{"compound": "HZO", "space_group": "Pc, no. 7", "system": "oxygen vacancy, polar orthorhombic phase, Hf and Zr in alternate (001) planes, charge -2, on the O site with 2 Hf at 2.13 to 2.25 Å and 2 Zr at 2.13 to 2.26 Å, atom: O with 1 Hf at 2.08 Å and 2 Zr at 2.11 to 2.23 Å, 4.2 Å from the defect", "method": "DFT (r2SCAN)", "remark": "the vacancy's electrons may be shared out unevenly", "ground-state partial charge on oxygen from Bader analysis [e]": -1.33, "change in O Bader charge relative to the perfect crystal [e]": -0.01}